Computed values

| formula | symmetry | method | distance to the next valence band [eV] |
|---|---|---|---|
| SiO2 | Cmcm | DFT (r2SCAN) | 0.09 |
| monoclinic NbO₄Rh | C2/m, #12 | DFT (r2SCAN) | 0.33 |
| triclinic Ag(C₂H₆N₂S)(CN) | P1̄, #2 | r2SCAN+rVV10 | 0.18 |
| monoclinic O₈SnSrV₂ | C2/c, #15 | DFT (r2SCAN) | 0.00 |
| trigonal Cl₆ErInSn | P312, #149 | r2SCAN+rVV10 | 0.91 |
| hexagonal DyP₃Zn₃ | P6₃/mmc, #194 | DFT (r2SCAN) | 0.00 |
| orthorhombic CaLiN | Pnma, #62 | DFT (r2SCAN) | 0.03 |
| rhombohedral AcClHI | R3m, #160 | r2SCAN+rVV10 | 0.00 |
| tetragonal Bi₂BrLaO₄ | P4/mmm, #123 | DFT (r2SCAN) | 0.52 |
| monoclinic AgAuS | P2₁/m, #11 | r2SCAN+rVV10 | 0.40 |
| C13H13F3N2O2 | P-1 | r2SCAN+rVV10 | 0.05 |
| Rb3Pm2TmSe6 | C2/m | r2SCAN+rVV10 | 0.00 |
| orthorhombic barium zincate (BaZnO₂) | Pnma, #62 | DFT (r2SCAN) | 0.00 |
| tetragonal BaSrTe₄ | P4/nbm, #125 | r2SCAN+rVV10 | 0.27 |
| trigonal CaO₆SbTa | P3̄1c, #163 | DFT (r2SCAN) | 0.00 |
| cubic Cs₂F₆NaTl | Fm3̄m, #225 | DFT (r2SCAN) | 0.00 |